Simulation summary

[SCAN] AuGaTe2 (Ibam), sheet, 1 layer (remark: doubtful: it includes the strain energy of another functional's geometry): formation energy = -0.20 eV per atom
[SG4] BaPd3Ga4 (P4/mmm): formation energy = -0.55 eV per atom
[r2SCAN] NbGaF6 (R-3), neutral missing Ga atom, 32-atom cell: theoretical gap between filled and empty levels = 0.000 eV
[PBEsol] Cs2LiFeCl6, (110) surface slab, about 14 Å thick, with I for the outermost Cl: density of states within about 0.2 eV of the Fermi level = 0.648 states/eV per atom, spin polarisation near the Fermi level = -92.75 %, largest spin moment on one atom = 3.770 μB
[r2SCAN] Sc5Rh4Sn (P4/mmm): volume = 17.8 Å³ per atom
[r2SCAN] Ti5RuFe4 (P4/mmm), (110) surface plane, 8.3 Å film: surface energy = 2.90 J/m²
[PBEsol] Ta4GaGeC2 (P-6m2), (11-20) surface plane, 4.7 Å film: surface energy = 2.68 J/m²
[r2SCAN] ordered InAs0.5Sb0.5 (P1), neutral missing Sb atom (site 1 of 2), 32-atom cell: net spin moment of the cell = 0.990 μB, largest spin moment on one atom = 0.157 μB
[HSE06] MgMnAu2, (110) surface slab, about 9 Å thick, with Al for the outermost Mg: work function = 4.48 eV
[PBEsol] W2MoGe3Si3 (I4mm), (110) surface plane, 6.9 Å film: work function = 4.40 eV
[vdW-DF2] RuPtNi3Al5 (P4mm), (110) surface plane, 6.3 Å film: density of states within about 0.2 eV of the Fermi level = 0.512 states/eV per atom
[HSE06] Nb4NiP (P4/mcc), (101) surface plane, 5.8 Å film: work function = 3.99 eV